{"formula": "(101) tetragonal HoIrSi₃ surface", "sg": "I4mm", "xc": "r2SCAN meta-GGA", "surface formation energy [J/m^2]": 1.38}
{"formula": "tetragonal Ac₂SnTe", "sg": "I4₁/amd", "xc": "r²SCAN+rVV10", "formation energy [eV per atom]": -1.41}
{"formula": "2H beta-GaSe", "case": "temperature: 600, carriers: electrons, doping: 19", "xc": "r2SCAN meta-GGA", "AMSET electron mobility along the second-best axis at 600 K [cm²/Vs]": 60, "fraction of electron scattering due to polar phonons in the pure crystal at 600 K [%]": 91, "polar optical phonon scattering rate of electrons in the pure crystal at 600 K [per ps]": 76.0, "AMSET carrier mobility at an n-type doping level of 10¹⁹ cm⁻³ and T = 600 K [cm²/Vs]": 41, "AMSET n-type conductivity at 600 K for n = 10¹⁹ cm⁻³ [S/cm]": 66, "peak n-type thermoelectric power factor S²σ at 600 K along the most favorable axis, from AMSET [μW/(cm K²)]": 43.8}
{"formula": "rhombohedral NaIn₅S₈", "sg": "R-3m", "case": "temperature: 300, grain: 50", "xc": "r²SCAN+rVV10", "maximum directional lattice thermal conductivity at 300 K from the Boltzmann transport equation with r2SCAN [W m-1 K-1]": 4.96, "r2SCAN-BTE orientationally averaged lattice thermal conductivity at 300 K in the isotopically pure limit [W m-1 K-1]": 4.93, "proportion of heat-carrying phonon scattering due to four-phonon interactions in an r2SCAN BTE calculation at 300 K [%]": 10.1, "mean free path above which phonons carry half of the heat at 300 K (Boltzmann transport, r²SCAN) [nm]": 95.7, "lattice contribution to the thermal conductivity along a at 300 K (Boltzmann transport, r2SCAN functional) [W m-1 K-1]": 4.90, "b-axis κ_l at T = 300 K obtained by solving the BTE with the r²SCAN functional [W m-1 K-1]": 4.90}